DD-PBE0 on HSE06 geometries gives Al-site Ca adjacent to Al-site Li in wurtzite AlN in P6₃mc, no. 186 (charge 0, spin 1/2, about C1 symmetry, nucleus: N with 1 N at 1.39 Å, 2 Al at 1.95 to 1.96 Å and 1 Li at 1.96 Å, 1.39 Å from the atom with the most spin) an isotropic ¹⁴N hfcc of 14.7 MHz, a dipolar hyperfine coupling T of ¹⁴N (A∥ = A_iso + 2T) of 21.2 MHz, a CQ(¹⁴N) of -4.30 MHz and a site spin magnetisation (Voronoi-cell integration) of 0.399 electrons.
PBEsol on HSE06 geometries predicts that N-site C adjacent to B-site Mg in zinc-blende BN (charge -1, spin 1/2, about C3v symmetry, nucleus: N with 4 B at 1.54 to 1.58 Å, 2.33 Å from the atom with the most spin, mean of 3 alike) has an isotropic ¹⁴N hfcc of 14.5 MHz, a dipolar hyperfine coupling T of ¹⁴N (A∥ = A_iso + 2T) of 3.23 MHz, a CQ(¹⁴N) of -0.17 MHz and a site spin magnetisation (Voronoi-cell integration) of 0.055 electrons.
DD-PBE0 on HSE06 geometries predicts that Ga-site B adjacent to Ga-site In in hexagonal GaN (charge +1, spin 1/2, about C1 symmetry, nucleus: N with 3 Ga at 1.93 Å, with the most spin) has an isotropic ¹⁴N hfcc of 28.6 MHz, a dipolar hyperfine coupling T of ¹⁴N (A∥ = A_iso + 2T) of 36.6 MHz, a CQ(¹⁴N) of 4.36 MHz and a site spin magnetisation (Voronoi-cell integration) of 0.792 electrons.